Computed values

orthorhombic YO(NO3) in No. 54 by r2SCAN+rVV10 -> enthalpy of formation -1.90 eV/atom